| Crystal | Space group | Case | Theory | Remark | Result |
|---|---|---|---|---|---|
| O2 on GaN(10-10) with every surface Ga bonded to one F and every surface N bonded to one H | - | coverage 1.01 per nm², reacted: split into NOH (with NH from the surface, unbound) and O (on Ga), 1 O-O bond opened | ωB97M-V//r²SCAN+rVV10 | not checked against measurements; other products may be lower | adsorption energy with surface reaction, referenced to the gas-phase molecule (exothermic negative) -1.38 eV |
| SnS-type monolayer of Sn2STe (Sn and S above, Sn and Te below) | - | uniform switching path, fixed lattice constants | HSE06 on r²SCAN+rVV10 geometries | not checked against measurements; not at this method's own saddle | energy barrier for polarization reversal 186.68 meV per 4-atom cell |
| Ni(CO)4* → Ni(CO)3* + CO* on Ni-terminated δ-Ni2Si(100) (lattice parameters b < a < c) | - | - | harmonic transition-state theory on rev-vdW-DF2 | this method missed its lab check on barriers; it probably has a faster way to split; no saddle, as the path falls straight to the products | log10 k_fwd (s⁻¹) at 200 °C 11.2; log10 k_fwd (s⁻¹) at 300 °C 11.3; log10 k_fwd (s⁻¹) at 400 °C 11.4; log10 kb (s⁻¹ per site, unit coverages) at 300 °C -5.3; log₁₀ of the surface reaction probability per collision from the gas phase at 300 °C 0.0 |
| β-Si3N4 (0001) facet functionalized with NH2 at 6.0/nm² and NH at 6.0/nm² | - | C atom (in a molecule with no bond to the surface; bonded to 3 H and N; one of 4 alike) of intact adsorbed W(NtBu)2(NMe2)2, adsorbate coverage of 0.67 per nm² | r²SCAN on r²SCAN+rVV10 geometries | - | ground-state Bader charge of C 0.35 e; net Bader charge of the core-ionized carbon atom, core-hole charge included -0.79 e; increase in the adsorbate's Bader electron population with the core hole (an overestimate of the charge transfer) 0.06; CLS_max − CLS_min for C 1s over like atoms (initial state) 0.22 eV |
| rutile GeO2 | P42/mnm | As on Ge's site next to As on Ge's site, charge 0, atom: As with 6 O at 1.94 to 2.14 Å, part of the defect | PBEsol ΔSCF on r²SCAN geometries | such values missed their lab check | As 3d binding energy minus that of arsenic substituting for germanium in charge state +1 -2.26 eV |
| wurtzite-type ZnO containing Ce at 2.08% of cation sites and charge-balancing cation vacancies at 2.08% of cation sites | - | stress-free, Zn46CeO48 SQS supercell, one configuration | r²SCAN+rVV10 | not checked against measurements | k_t² 9.5 % |
| amorphous InZnO_x (In/Zn = 1/3) | - | O atom (bonded to 2 In and 2 Zn; 3.31 Å from the defect) at an O vacancy holding two H (charge +2; as one H on metal and a hydroxyl; the missing O was bonded to 3 In and 1 Zn; nearest metals Zn at 1.7 Å, In at 2.0 Å, In at 2.6 Å, In at 3.0 Å and In at 3.6 Å) | r²SCAN | not checked against measurements; a learned potential made the glass; without the cell's charged background, about 0.2 eV higher per unit of positive charge; with the core hole its sign may differ | initial-state chemical shift of the O 1s binding energy from its mean in the defect-free film -0.04 eV; initial-state chemical shift of the O 1s XPS binding energy from the same atom's defect-free value -0.09 eV |
| (Nd, H) co-doped anatase TiO2 (1 Nd_Ti + 1 H_i in 16 f.u.) | - | lowest-energy ordering sampled, stress-free Pm structure | r²SCAN+rVV10 | not checked against measurements; 4f levels left out | calculated energy band gap 2.46 eV |
| TiSi2 | Fddd | V randomly substituted for Ti, c = 2.9/100 per lattice site, or 9% relative to Ti sites only | PBEsol | - | rms displacement u_rms of atoms from their lattice sites 0.02 Å; largest eigenvalue of the strain tensor relative to the volume-matched perfect crystal, in any cell, accurate to within 2 points 0.1 % |
| pristine Ir(111) | - | ordered monolayer of the alcohol C4H10O (R-OH → RO* + ½ H2, R = butyl), 5.24 × 10¹⁴ molecules/cm², 1 per cell | rev-vdW-DF2 | not checked against measurements; a thicker slab probably binds a little more strongly | SAM formation energy per molecule vs the unfunctionalized surface and gas-phase precursor (negative if exothermic) -0.30 eV; reaction energy per unit area relative to the uncoated surface and gas-phase molecules (negative = favorable) -1.6 eV/nm² |
| the reaction CCC* → C2* + C* on Al/Cu-terminated η2-CuAl(001) (axes b < c < a) | - | - | rev-vdW-DF2 | - | length of the breaking C-C bond at the TS 1.97 Å; abs(ν_imag) at the TS, rigid slab 325 cm⁻¹; total net Bader charge of the adsorbed species in the TS geometry -3.53 e; zero-point energy correction to the forward activation energy -0.07 eV |
| substitutional Te on the S site of freestanding single-layer Janus WSSe (2H phase) | - | - | rev-vdW-DF2 | - | charge state with the lowest formation energy at midgap EF 0.00 e |
| amorphous In-Zn oxide (In:Zn = 1:1) | - | nearest metal to an H on metal at an O vacancy holding one H (charge +1) | HSE06 ΔSCF on r²SCAN geometries | not checked against measurements; a learned potential made the glass; some sites aren't minima in HSE06; some sites include a lasting rearrangement of the glass | Zn 2p ΔBE spread (1σ over the 14 selected sites that are Zn) 0.23 eV |
| Ti replacing In near the interface of an amorphous HfO2 layer on amorphous In2O3 | - | 3.0 Å into the a-In2O3 from interface 1 | HSE06 | one site in one model; a metastable level; the glass itself may hold the carrier | thermodynamic charge-state transition energy (+2/+1) measured from the valence band top of amorphous In2O3 0.92 eV |
| aqueous cleavage of the Si-Si bond of SiH(OH)-SiH2 in the ring SiH(OH)(SiH2)5 (a cluster model of amorphous silicon) by F⁻ | - | 3 extra explicit H2O, [etchant] = 1 M, associative pathway | ωB97M-V/C-PCM//B3LYP-D4 | this method missed its lab check; rough, as its top isn't a saddle | Gibbs free energy barrier at 25 °C (largest rise from the reactants or any preceding minimum) 37.9 kJ mol⁻¹; log10 of the per-bond transition state theory rate in s⁻¹ at 25 °C in 1 M etchant 6.1 |
| amorphous InGaO_x (In/Ga = 2/1) | - | O atom (bonded to 2 In and 2 Ga; 3.87 Å from the defect) at an O vacancy holding one H (charge -1; as H on metal; the missing O was bonded to 4 In; nearest metals In at 2.1 Å, In at 2.2 Å, In at 2.3 Å, In at 2.4 Å and Ga at 2.7 Å) | HSE06 on r²SCAN geometries | such values missed their lab check; a learned potential made the glass; it may ionize in a larger cell; metals trap two of the electrons, and in HSE06 such forms are almost never as stable as charge +1 | C_Q(¹⁷O) 3.53 MHz |